Formula	Symmetry	System	Method	Result	experiment
YMgAlGeO6	C2/c	-	DFT-r2SCAN	ρ_calc 4.64 g cm⁻³; energy above the convex hull of competing phases 33 meV atom⁻¹; cohesive energy per atom 6.02 eV/atom	-
CuCrO4	P-1	-	r2SCAN+U+rVV10	ρ_calc 4.04 g cm⁻³; energy above the convex hull of competing phases 19 meV atom⁻¹	-
BaZr2N3	P-3m1	-	DFT-r2SCAN	ρ_calc 6.88 g cm⁻³; energy above the convex hull of competing phases 58 meV atom⁻¹; cohesive energy per atom 6.25 eV/atom; density of states at the Fermi energy 0.22 per eV per atom	-
BaAl3O(BO3)3	P2_13	-	DFT-r2SCAN	ρ_calc 2.75 g cm⁻³; energy above the convex hull of competing phases 67 meV atom⁻¹; cohesive energy per atom 6.50 eV/atom	-
Ba6PbGe14Si9O54	Pm	-	DFT-r2SCAN	ρ_calc 4.55 g cm⁻³; energy above the convex hull of competing phases 27 meV atom⁻¹; cohesive energy per atom 5.54 eV/atom	-
Ti4Ir2B3C2	P-3m1	spin-restricted	DFT-r2SCAN	ρ_calc 9.03 g cm⁻³; cohesive energy per atom 6.89 eV/atom; density of states at the Fermi energy 0.385 per eV per atom	-
La2Te2O7	Fd-3m	-	r2SCAN+rVV10	ρ_calc 6.45 g cm⁻³; energy above the convex hull of competing phases 197 meV atom⁻¹; cohesive energy per atom 5.29 eV/atom	-
Mo3PtN	Pm-3m	-	DFT-r2SCAN	ρ_calc 12.16 g cm⁻³; energy above the convex hull of competing phases 65 meV atom⁻¹; cohesive energy per atom 5.76 eV/atom; density of states at the Fermi energy 0.73 per eV per atom	-
Pb3CdRu4O14	C2	-	DFT-r2SCAN	ρ_calc 8.19 g cm⁻³; energy above the convex hull of competing phases 21 meV atom⁻¹; cohesive energy per atom 4.59 eV/atom; density of states at the Fermi energy 0.18 per eV per atom	-
W3Mo3C4	P63cm	no spin	DFT-r2SCAN	ρ_calc 12.56 g cm⁻³; cohesive energy per atom 7.06 eV/atom; density of states at the Fermi energy 0.547 per eV per atom	-
NiSi	Cmcm	-	DFT-r2SCAN	ρ_calc 5.92 g cm⁻³; energy above the convex hull of competing phases 184 meV atom⁻¹; cohesive energy per atom 4.95 eV/atom; density of states at the Fermi energy 0.35 per eV per atom	NiSi (Pnma): density = 5.99 g/cm³
Ba5P3	Pnma	-	r2SCAN+rVV10	ρ_calc 4.63 g cm⁻³; energy above the convex hull of competing phases 21 meV atom⁻¹; cohesive energy per atom 3.89 eV/atom; density of states at the Fermi energy 0.13 per eV per atom	-